We ran DFT-LDA on the (010) surface of CaPb2Te3 [Immm] (12.8 Å film) (remark: doubtful: it includes the strain energy of another functional's geometry) and found that its surface energy σ is 0.31 J m-2. When HfCuAl5 [P4/mmm, no. 123] is calculated with r2SCAN meta-GGA, the density of states N(E) averaged over approximately EF ± 0.4 eV is 0.408 states/eV per atom. When YGaF6 [Fm-3m, no. 225] is calculated with HSE06 hybrid DFT, the atomic volume is 16.7 A^3/atom. When a substitutional Hf impurity at the Ru site in CsCl-type TiRu (1-in-16 replacement) is calculated with HSE12s, the density of states N(E) averaged over approximately EF ± 0.4 eV is 0.364 states/eV per atom. When neutral interstitial Al in In3Ga3AlSb7 [P1, no. 1] (28-atom cell, chemical potentials of the pure elements) is calculated with PET-OMAD-S (machine-learned potential), the formation energy is 1.35 eV. When OsO2Cl2 [I4/mmm] is calculated with rVV10, the net magnetization is 0.06 μB/atom. When a (001) slab of WPd12 [Im-3, no. 204] (11.0 Å thick layer) is calculated with HSEsol, the WF is 5.05 eV. We ran r2SCAN meta-GGA on the (100) surface of HfCoSi2 [Cmcm] (9.3 Å film) and found that its density of states N(E) averaged over approximately EF ± 0.2 eV is 0.494 states/eV per atom. When CaPtP [P63/mmc] is calculated with HSE06 hybrid DFT, the density of states N(E) averaged over approximately EF ± 0.2 eV is 0.383 states/eV per atom. We ran HSE06 hybrid DFT on a (100) slab of BaMgY2O5 [Immm, no. 71] (7.5 Å thick layer) and found that its computed direct gap Eg,dir is 3.638 eV. We ran PET-OMat-S (machine-learned potential) on LaTi2Zn9 [R-3m] and found that its ΔHf is -0.24 eV per atom. We ran r2SCAN meta-GGA on HgGa4P4Se [Cm, no. 8] and found that its unit-cell edge length a is 6.763 angstrom, its b is 3.905 angstrom and its lattice constant c is 16.57 angstrom. We ran HSE06 hybrid DFT on a neutral Cu vacancy (11-fold site) in CaCu8As4 [I4/m] (26-atom cell, from the pure elements) (remark: doubtful: it includes the strain energy of another functional's geometry) and found that its formation energy is 0.66 eV. When a (001) slab of V11Co [Immm, no. 71] (12.3 Å thick layer) is calculated with DFT (PBEsol), the density of states N(E) averaged over approximately EF ± 0.2 eV is 1.310 states/eV per atom. We ran v2-sregTM on TaW [Fd-3m, no. 227] and found that its computed Eg is 0.00 eV. When Ir2Rh3Pt2 [C2/m] is calculated with BEEF-vdW, the ΔHf is 0.01 eV per atom. When Y5ScNi2Zn4 [C2/m, no. 12] is calculated with MACE-MPA-0 (machine-learned potential) (remark: doubtful: the cell and its end members may not have kept one structure), the ΔH_mix relative to Sc3NiZn2 (Cmmm) and Y3NiZn2 (Cmmm) is 16.04 meV/atom. When a neutral Rh vacancy (14-fold site) in Rh3CuAl2 [P4/mmm, no. 123] (cell size N_atoms = 24) is calculated with AM05, the density of states N(E) averaged over approximately EF ± 0.4 eV is 0.529 states/eV per atom. When a neutral Cr vacancy in CeCr2CSi2 [P4/mmm] (24-atom cell) is calculated with HSE06 hybrid DFT, the density of states N(E) averaged over approximately EF ± 0.4 eV is 0.421 states/eV per atom. When a substitutional Bi impurity at the S site in 1T-NbS2 (1-in-18 replacement) is calculated with SevenNet-0 (machine-learned potential) (remark: doubtful: it includes the strain energy of another functional's geometry), the substitution energy E_sub is 0.85 eV. When InGa4As5 [I-4m2, no. 119] is calculated with DFT (PBEsol), the atomic volume is 23.7 A^3/atom. When a substitutional Bi impurity at the Mg site (site 1 of 3) in Mg3CdZn2S6 [Cm, no. 8] (1-in-9 replacement) is calculated with DFT (PBEsol), the computed max. energy gap near EF is 1.354 eV and the computed HOMO-LUMO energy gap ΔEHL is 0.266 eV. We ran PBEsol+DMFT on CrPd4 [I4/m] (remark: not the ground state) and found that its largest paramagnetic-state d-shell local moment at long times is 4.193 μB and its highest instantaneous on-site magnetic moment of the d electrons is 4.306 μB. When a substitutional Fe impurity at the Al site (site 3 of 6) in RuCu3Al6 [P3m1, no. 156] (1-in-24 replacement) is calculated with r2SCAN meta-GGA, the density of states N(E) averaged over approximately EF ± 0.4 eV is 0.234 states/eV per atom, the spin polarisation in the vicinity of the Fermi level is -2.39 %, the total spin moment ms of the cell is 3.743 μB and the highest spin magnetic moment among all atomic sites is 3.259 μB. We ran r2SCAN+SOC on a substitutional Ge impurity at the Si site in CeSi2 [I4_1/amd, no. 141] (1-in-20 replacement) and found that its density of states N(E) averaged over approximately EF ± 0.4 eV is 1.906 states/eV per atom. When a (100) slab of Cd3STe2 [Imm2, no. 44] (11.1 Å thick layer) is calculated with SCAN (remark: doubtful: it includes the strain energy of another functional's geometry), the surface energy σ is 0.30 J m-2. When Pb substituting for In in In2Se [P63/mmc] (1 in 16) is calculated with optB88-vdW, the density of states N(E) averaged over approximately EF ± 0.4 eV is 0.357 states/eV per atom. We ran MVS on a (100) slab of CsNaTe [P4/nmm, no. 129] (5.2 Å thick layer) and found that its ionisation energy is 3.19 eV. When a neutral Rh vacancy in Mg4Rh2PtAu [R-3m, no. 166] (cell size N_atoms = 32) is calculated with r2SCAN meta-GGA, the density of states N(E) averaged over approximately EF ± 0.4 eV is 0.293 states/eV per atom. When Al2MoO6 [P4_2/mnm, no. 136] is calculated with GW (G0W0 from r2SCAN), the computed Eg is 2.40 eV. When V substituting for Zn in Cu2ZnGeTe4 [I-42m] (1 in 5) is calculated with DFT-LDA (remark: doubtful: it includes the strain energy of another functional's geometry), the substitution energy E_sub is 1.67 eV. When a substitutional Ti impurity at the Sc site (next to 2 As and 3 S) in Sc8As4S3 [C2/m, no. 12] (1-in-16 replacement) is calculated with HSE06 hybrid DFT, the density of states N(E) averaged over approximately EF ± 0.4 eV is 0.335 states/eV per atom.